compound & method & remark & result \\
\hline
single W adatom on Ir-substituted Cu(100) (Ir in 1/4 of the top layer) & r²SCAN+rVV10 & a lower site may have been missed; the adatom is metastable, as it's lower once it enters or rearranges the surface; the adatom is partly embedded, or the surface buckles under it; the added element's arrangement is assumed & distance to the nearest Ir atom (at its lowest site) 2.28 Å; height above the clean surface's outermost atom (at its lowest site) 1.48 Å; Bader charge (at its lowest site) 0.53 e; magnitude of its Hirshfeld spin moment (at its lowest site) 1.67 μB \\
isolated Al adatom on Ir(111) at an A step (square microfacet) & r²SCAN+rVV10 & - & distance to the nearest Ir atom (at the step's foot) 2.49 Å; Bader charge (at the step's foot) 1.73 e; magnitude of its Hirshfeld spin moment (at the step's foot) 0.00 μB \\